We ran GGA-PBEsol on RbSbTe2 in #160 and found that its electron band mass is 0.14 mₑ.
We ran r²SCAN on La3KCs2Se6 in #12 (remark: doubtful) and found that its electron band mass is 0.62 mₑ.
We ran TASK on InBiS3 in Cmc21 and found that its electron band mass is 0.49 mₑ.
When ZnSrC2O6 in #148 is calculated with r²SCAN, the electron band mass is 0.93 mₑ.
When SnGaLiS4 in #82 is calculated with HSE, the electron band mass is 0.39 mₑ.
When BiSbNb2O8 in #2 is calculated with r2SCAN+D3(BJ)-ATM, the electron band mass is 1.73 mₑ.
We ran GGA-PBEsol on PdRb2F2IBr in #6 and found that its electron band mass is 0.94 mₑ.
When AsPS3 in Pc is calculated with rVV10, the electron band mass is 1.16 mₑ.
When GaInLi2Te4 in #82 is calculated with SCAN+rVV10 (remark: doubtful), the electron band mass is 0.24 mₑ.
We ran GGA-PBEsol on RbPSSe2 in #71 (remark: doubtful) and found that its electron band mass is 0.58 mₑ.
When Al7P5As2 in #160 is calculated with r²SCAN, the electron band mass is 0.33 mₑ.
We ran GGA-PBEsol on Al2Na6As3P in #8 and found that its electron band mass is 0.15 mₑ.
When Cs2TeF4Cl2 in I4/mmm is calculated with optB88-vdW (remark: doubtful), the electron band mass is 2.07 mₑ.
We ran SCAN on Na4GaI5 in I4/m and found that its electron band mass is 0.37 mₑ.
When AlGaPBi in #9 is calculated with r²SCAN, the electron band mass is 0.06 mₑ.
When SnAlTe3 in #162 is calculated with r2SCAN+rVV10 (remark: doubtful), the electron band mass is 0.11 mₑ.
When MgGaAlSe2Te2 in C2 is calculated with r2SCAN+rVV10, the electron band mass is 0.31 mₑ.
When Na2BaSnBr6 in R3 is calculated with r²SCAN (remark: doubtful: two programs disagree under PBEsol), the electron band mass is 1.37 mₑ.
When Ag2BeGeSe4 in #82 is calculated with r2SCAN+rVV10, the electron band mass is 0.14 mₑ.
When HgCdMgS3 in #8 is calculated with r²SCAN, the electron band mass is 0.18 mₑ.
We ran AM05 on Mg2Pb2S3Se in #25 and found that its electron band mass is 0.47 mₑ.
When RhAg2CsF6 in #148 is calculated with GGA-PBEsol, the electron band mass is 0.54 mₑ.
We ran DFT-LDA on AgBS2 in I-42d and found that its electron band mass is 0.36 mₑ.
When Pb2BaTe3 in #164 is calculated with r²SCAN, the electron band mass is 0.21 mₑ.
We ran r²SCAN on Sb3AsNb4O16 in #1 (remark: doubtful) and found that its electron band mass is 1.96 mₑ.
When LiYS2 in #10 is calculated with r²SCAN, the electron band mass is 0.74 mₑ.
We ran HLE17 on NbCu3SeTe3 in #160 and found that its electron band mass is 1.13 mₑ.
We ran WC on Al2GaP2Sb in #44 and found that its electron band mass is 0.15 mₑ.
We ran rev-vdW-DF2 on As2SSe2 in R-3m and found that its electron band mass is 0.12 mₑ.
When CdPb2Se2Te in #164 is calculated with DFT-LDA (remark: doubtful: the gap is so narrow that the bands may be inverted), the electron band mass is 0.20 mₑ.
When GaIrS in #31 is calculated with r²SCAN, the electron band mass is 0.57 mₑ.
We ran HSE03+SOC on HgPb4S3Se2 in #160 (remark: doubtful) and found that its electron band mass is 0.27 mₑ.